Computed values

r2SCAN meta-GGA run on In on Hf's site near the interface of amorphous HfO2 on amorphous InGa3Zn2O8, 0.6 Å into the amorphous HfO2 from interface 2, at a site bonded to 6 O, Fermi level at the VBM of amorphous InGa3Zn2O8, against tetragonal In and hcp Hf (remark: one site in one model; not checked against measurements) finished: formation energy, charge state 0 = 7.22 eV, formation energy, charge state -1 = 7.49 eV
r2SCAN meta-GGA run on Al3Sc (Pm-3m), L12 structure, in uniaxial strain normal to (100), lateral lattice held (remark: past the first instability in r2SCAN) finished: length of the most stretched Al–Al bond at 33% tensile strain = 3.397 Å, length of the most stretched Al–Al bond at 36% tensile strain = 3.446 Å
ωB97X-D3(BJ) run on an intermediate of the gas-phase ligand exchange MoCp2Cl2 + AlCl3 → MoCpCl3 + AlCpCl2, singlet, with both the old and the new bonds (remark: spin-contaminated) finished: Al-C bond distance (bond that forms during the reaction) = 2.07 Å, Al–C Mayer BO (bond made in the reaction) = 0.93
r2SCAN meta-GGA run on Ru (P63/mmc), vacancy-mediated iridium diffusion, on Ru's site, paired with a vacancy of Ru finished: Bader charge of Ir in the lowest-energy configuration = -0.43 e, m_Ir, lowest-energy state = 0 μ_B, ground-state relaxation volume = -3.6 Å^3, nearest iridium-ruthenium separation in the lowest-energy state = 2.64 Å
HSE06 hybrid DFT run on hexagonal La2O3, (Zr_La + V_O) complex, charge +2, spin 1/2, on the O site with 4 La at a mean 2.39 Å, about C3v symmetry, nucleus: Zr with 6 O at 2.14 to 2.18 Å, part of the defect, 4.04 Å from the atom with the most spin (remark: not checked against measurements) finished: ⁹¹Zr quadrupole coupling constant CQ = -36.7 MHz, EFG asymmetry parameter η = 0.00
PBEsol ΔSCF on r2SCAN+rVV10 geometries run on amorphous HfO2 surface with F at an areal density of 6.7 atoms/nm², surface Hf atom (bonded to 5 O and F, and to Cl of the adsorbate; 3.4 Å below the adsorbate-free surface's top heavy atom) beside intact adsorbed AlCl3, coverage 0.84 per nm² (remark: its lab check passed, but had no case like this; one small patch, and a learned potential made the glass; the surface is metastable, as it has a lower form; its calibration, in a metal, may not carry over; less sure for a transition metal in a compound) finished: EB(Hf 4f7/2) (adsorbate-free surface E_vac = 0, calibrated to one experimental line) = 22.12 eV
binary-encounter-Bethe (BEB) theory on G0W0 levels//ωB97X-D3(BJ) run on gaseous CdMe, name: methylcadmium (remark: not checked against measurements) finished: 8 eV total electron ionisation (EI) cross-section = 0.196 Å², 10 eV total electron ionisation (EI) cross-section = 0.639 Å², 12 eV total electron ionisation (EI) cross-section = 1.25 Å², 15 eV total electron ionisation (EI) cross-section = 2.22 Å², 20 eV total electron ionisation (EI) cross-section = 3.94 Å², 30 eV total electron ionisation (EI) cross-section = 6.44 Å²
r2SCAN+rVV10 on r2SCAN geometries run on single interstitial Ti atom in a-HfO2, charge +3, Fermi level at mid-gap, mean over cells' lowest sites (remark: not checked against measurements; a learned potential made the glass; the glass settled further in some cells) finished: insertion energy relative to bulk Ti = -2.93 eV, formation energy with μ_Ti set to the energy of an isolated Ti atom = -7.81 eV
HSE06 on r2SCAN geometries run on non-crystalline In-Zn oxide of metal composition In:Zn = 2:1, O atom (bonded to 3 In and 1 Zn; 3.89 Å from the defect) at interstitial H (charge -1; as H on metal; nearest metals In at 1.8 Å, In at 1.9 Å, Zn at 2.9 Å, In at 3.0 Å and In at 3.2 Å) (remark: such values missed their lab check; a learned potential made the glass; usually not the lowest form at this charge) finished: ¹⁷O quadrupolar coupling constant C_Q = 3.56 MHz
r2SCAN meta-GGA run on MgO, (Li_Mg + N_O) complex, in its lowest form at each charge (remark: the supercell may bias an open shell's anisotropy; not checked against measurements) finished: lowest principal value of the force dipole tensor at defect charge q = -1, Fermi level at the top of the valence band (positive when it dilates the crystal) = 2.8 eV, elastic dipole tensor, middle principal component, q = -1, EF at VBM, positive if the defect expands the lattice = 3.5 eV, largest principal elastic dipole component, q = -1, Fermi level referenced to and set at the VBM (positive sign for lattice dilation) = 3.5 eV
HSE06 hybrid DFT run on In on P's site near the interface of pseudomorphic In0.5Ga0.5As on InP(001), 8.1 Å into the InP from interface 1, at a site bonded to 4 In (remark: one site in one model; one charge is only metastable; not converged with the cell's size; this method missed its lab check) finished: vertical CTL from q = +2 to q = +1 with respect to the In0.5Ga0.5As VBM = 0.09 eV, Franck-Condon relaxation energy in charge state +1 after the vertical transition from +2 = 0.30 eV, configuration coordinate displacement ΔQ for the +2/+1 transition = 5.7 amu^½ Å
PBEsol ΔSCF on r2SCAN+rVV10 geometries run on OH-terminated m-ZrO2(-111) (4.5 bridging OH nm⁻²), Ta atom (in Cl4Ta; bonded to 4 Cl, and to 2 O of the surface) of the adsorbed product of the step O-H* + TaCl5 → O-TaCl4* + HCl, coverage 0.75 per nm² (remark: not checked against measurements; the product may have lower forms; less sure for a transition metal in a compound) finished: shift in Ta 4f7/2 core ionisation energy relative to tantalum attached to 5 Cl in TaCl5 gas = -2.83 eV
r2SCAN+rVV10 on rescaled r2SCAN geometries run on TiTaN2 (I41/amd), O trapped at a vacancy of Ta (remark: not checked against measurements; the real crystal is probably full of vacancies, unlike this ideal one; the lone vacancy reconstructs, with one Ti atom moved from its own site to a site of Ta) finished: log₁₀(N_vac/N_host) for a trapped O fraction of 0.5 at T = 100 °C = -12.4, log₁₀(N_vac/N_host) for a trapped O fraction of 0.5 at T = 400 °C = -7.1, log₁₀(N_vac/N_host) for a trapped O fraction of 0.5 at T = 800 °C = -4.6
ωB97M-V//r2SCAN+rVV10 run on (01-12) InF3 surface, reaction In* + 3 F* + iPrOH(g) → In vacancy + InF2(OiPr)(g) + HF(g) at a top In atom (originally bonded to 6 F), 1.17 nm² cell (remark: r2SCAN+rVV10 missed its lab check on which materials etch) finished: overall reaction energy per atom removed = 5.07 eV
r2SCAN+rVV10 run on dimerized Si(100) slab (2×1 reconstruction, one terminal H per dimer atom), band of the skeletal bend at C bonded to three C and N (mixed with the rock of CH3 bonded to C; skeletal bend at Mo bonded to three N and Si; the higher in wavenumber of 2 such; one mode per cell) at the reacting site after the step Si-H* + Mo(NtBu)2(NMe2)2 → Si-Mo(NtBu)2(NMe2)* + HNMe2, 1.2 nm² cell (remark: the product may have lower forms) finished: assigned motion's contribution to the vibrational band = 44 %
ωB97X-D3(BJ) run on the gas-phase abstraction Mo(PhEt)2 + CH3 → Mo(cyclo[C(CH2CH2)CHCHCHCHCH])(PhEt) + CH4, PhEt: ethylbenzene finished: entropy change from separated reactants to the transition state on the doublet potential energy surface at 298 K and 1 bar = -118.0 J/(mol K), zero-point energy of the doublet transition state relative to the separated reactants = -4.0 kJ mol⁻¹
rev-vdW-DF2 run on β-Si3N4(0001) with 6.0 NH2/nm² and 6.0 NH/nm², band of the N-H stretch of hydrogen-bonded NH bonded to two Si (one mode per cell) at the reacting site after the step N-HfCl(NH2)2* + NH3 → N-Hf(NH2)3* + HCl (earlier: HfCl4 binds at N-H and loses Cl as HCl, then NH3 replaces the grafted group's Cl with NH2, releasing HCl (twice)), 1.5 nm² cell (remark: not checked against measurements; the product may have lower forms) finished: IR intensity per cell with the field normal to the surface = 14 km/mol
r2SCAN+rVV10 run on PDMAT on bare Pd(111), coverage 0.95 per nm², intact (remark: this method missed its lab check; partly dissociated, with a bond stretched by over 18%) finished: Ead (negative values indicate attraction to the surface) = -2.01 eV
r2SCAN meta-GGA run on NiSi2 (Fm-3m), fluorite-type structure, in shear on (001) along [100], other stresses relaxed finished: length of the most stretched Si–Si bond at 17.5% shear strain = 2.882 Å, length of the most stretched Si–Si bond at 19.2% shear strain = 2.921 Å, length of the most stretched Si–Si bond at 20.1% shear strain = 2.942 Å, length of the most stretched Si–Si bond at 21% shear strain = 2.962 Å, length of the most stretched Si–Si bond at 24.5% shear strain = 3.032 Å, length of the most stretched Si–Si bond at 28% shear strain = 3.104 Å
PBE0-D3(BJ)//ωB97X-D3(BJ) run on gaseous MoCl3(NCMe)2⁻, quintet, in loosely held pieces, anion of: bis(acetonitrile)trichloromolybdenum (remark: a ground state's spin is unsure) finished: electronic energy difference (triplet minus quintet) = 0.04 eV
r2SCAN+rVV10 run on CaMgSi2O6 with an amorphous structure, reaction Ca-O + NH3 → Ca-NH2 + H-O of one molecule with one Ca-O bond, at one 2.41 Å bond picked as typical, with the attacked Ca bonded to 7 O, and the leaving O to 1 Si and 3 Ca at angles of 98°, 101° and 161° to the bond, at the transition state (remark: a learned potential made the glass; other bonds change too; the attacked bond doesn't fully break) finished: imaginary frequency (rest of the glass fixed) = 61 1/cm, separation between the Ca under attack and the departing O = 3.05 Å, interatomic distance from the attacked Ca center to the N of the reacting molecule = 2.37 Å, distance between the attacking molecule's nitrogen and the transferring hydrogen = 2.87 Å, d(O_leaving–H_transferred) = 0.96 Å
HSE06 ΔSCF on r2SCAN+rVV10 geometries run on clean (10-10) surface of AlN, C atom (bonded to 3 H and N; one of 8 alike) of intact adsorbed Hf(NMe2)4, coverage 0.59 per nm² (remark: its lab check passed, but had no case like this; partly dissociated, with a bond stretched by over 18%) finished: EB(C 1s) (adsorbate-free surface E_vac = 0, calibrated to one experimental line) = 291.03 eV
RPBE ΔSCF on r2SCAN+rVV10 geometries run on Pt(111)-(2×2)-O (θ = 1/4, fcc sites), N atom (in C5H4N; bonded to 2 C, and to Pt of the surface) of reacted pyridine (split into C5H4N (on O and Pt) and H (on Pt)), coverage 0.94 per nm² (remark: not checked against measurements; other products may be lower) finished: core-level N 1s binding-energy shift (relative to N bonded to 2 C in gaseous pyridine, after adding the adsorbate-free surface's work function) = -0.22 eV
harmonic transition-state theory on optB88-vdW//rev-vdW-DF2 run on transfer of CH3 from the Al(Me-amd)(CH3) adsorbate onto the Cu(111) surface, leaving Al(Me-amd)*, Me-amd: N,N'-dimethylacetamidinate (remark: the same calculation in rev-vdW-DF2 missed its lab check on barriers) finished: log10 k_fwd (s⁻¹) at 200 °C = 2.5, log10 k_fwd (s⁻¹) at 300 °C = 4.3, log10 k_fwd (s⁻¹) at 400 °C = 5.6, 300 °C reverse rate constant per site at unit coverages, log10(k/s⁻¹) = 11.2